Calculated properties

At the r2SCAN meta-GGA level, migration of the S(Si)–V(Si) pair in 4H-silicon carbide (P6₃mc, hexagonal) (q=-2) shows a migration barrier in the (0 0 1) plane of 4.53 eV, a highest transition-state energy among solute hops of 3.52 eV and an upper limit of the migration energy for three-dimensional diffusion of 5.55 eV.
At the r2SCAN meta-GGA level, the (100) surface of NiCo2S4 (Fd-3m) (ending in half a plane of Ni over 2 S) shows an avg. surface energy γ_s of 0.92 J/m2 and a mean tensile surface stress τ (in-plane average) of 0.1 N/m.
At the r2SCAN meta-GGA level, a B substitutional next to a B substitutional in diamond cubic silicon shows a ΔE relative to the closest pair (lowest found, q = -2, d = 3.85 Å) of -0.60 eV, a ΔE relative to the closest pair (lowest found, q = -2, d = 4.52 Å) of -0.75 eV and a ΔE relative to the closest pair (lowest found, q = -2, d = 5.45 Å) of -0.79 eV.
At the r2SCAN+rVV10 with HSE06 band edges level, a S-on-Ge antisite defect in Ge₃S₂Se (P2₁/m, monoclinic) (2e (0.34, 0.25, 0.83), under optimal growth conditions for forming this defect) (remark: further charges may be stable) shows a formation energy at the VBM for charge state 0 of 1.84 eV and a formation energy at the VBM for charge state -2 of 2.13 eV.
At the r2SCAN meta-GGA level, Mn2GeS4 (Pnma) shows a heat of formation of -0.81 eV/atom.
According to r2SCAN with HSE06 band edges, Al substituting for Mg in calcite-type magnesium carbonate (growth conditions most conducive to defect formation) (remark: further charges may be stable) has a formation energy with the Fermi level at midgap of 0.81 eV.
According to r2SCAN meta-GGA, Hf on Al's site next to N on O's site in rhombohedral LaAlO3 (R-3c) has a binding energy of the complex for Hf(Al)• + N(O)• -> (Hf(Al)-N(O))•• (positive = bound) of -0.30 eV and a binding energy of the complex for Hf(Al)• + N(O)′ -> (Hf(Al)-N(O))× (positive = bound) of 0.45 eV.
According to r2SCAN meta-GGA, the C₃CoN₃Sr₃(0001) surface (P6₃/m, hexagonal) (terminated by C3CoN3Sr3 over C3CoN3Sr3, from the bulk band edges) has an electron affinity χ of 1.47 eV.